the loss of one H atom from adsorbed HCOOH to the Ru(10-15) surface, leaving HCOO* and H*, at a CO precoverage of 8.9 per nm² (periodic surface cell of 1.35 square nanometres) was studied in rev-vdW-DF2 (remark: this method missed its lab check on clean surfaces' barriers; the search may have missed a lower arrangement of the layer; any barrier to entering the layer is left out), where its TS energy vs. gas-phase reactant equals -0.38 eV.

Within r2SCAN+rVV10//rev-vdW-DF2, the reaction (CH3)3CNH2* → CH3C(CH2)(CH3)NH2* + H* on Mo(110) precovered with 10.7 CO per nm² (1.12 nm² cell) (remark: the same calculation in rev-vdW-DF2 missed its lab check on clean surfaces' barriers; any barrier to entering the layer is left out) is found to have a TS energy vs. gas-phase reactant of -0.13 eV.